r2SCAN meta-GGA run on TbCo9Si2 in I41/amd, no. 141 finished: Tb local moment (4f moments not included) = -0.19 μ_B, Si local moment (4f moments not included) = -0.08 μ_B
r2SCAN meta-GGA run on Zr5Sn3O in P63/mcm, no. 193 finished: formation energy from the elements = -1.14 eV/atom
r2SCAN+rVV10 run on C9H4CoN2O4 in P21/c, no. 14 finished: electron effective mass parallel to the layers = 17 m0, electron density-of-states effective mass = 10 m0, effective density of states for electrons at room temperature = 8e+20 cm^-3, CB1–CB2 separation within the CBM spin channel = 0.00 eV, hole effective mass = 30 m0, effective hole mass in the layer plane = 20 m0
r2SCAN meta-GGA run on LiDyS2 in R-3m, no. 166 finished: me* in the ab plane = 0.44 m0, electron m* (∥ c) = 0.55 m0
r2SCAN meta-GGA run on Sr2YPt4In3 in P-4m2, no. 115 finished: real relative permittivity (n² − k²) at 633 nm = -7.6, imaginary part of the dielectric constant at a wavelength of 633 nm = 11
r2SCAN meta-GGA run on NaGa(SO4)2 in C2/m, no. 12 finished: minimum S–O interatomic distance = 1.44 Å, minimum Ga–O interatomic distance = 1.92 Å, minimum Na–O interatomic distance = 2.39 Å
r2SCAN meta-GGA run on BaMg3Ag in P63/mmc, no. 194 finished: CIE 1976 lightness = 81, CIELAB a* (+ red, − green) = 0.00, CIE b* = 2, chroma (C*ab) = 2
r2SCAN meta-GGA run on TiPdPtGa in I-4m2 finished: bare conduction-electron plasma energy Ep = 2.15 eV, smallest principal Drude plasma energy ħω_p = 1.87 eV, lowest plasmon energy ħω_pl = 12.99 eV, solar absorptance of an opaque sample = 45 %, luminous transmittance of a 10 nm thick film = 21 %, hyperbolic bandwidth = 0.00 eV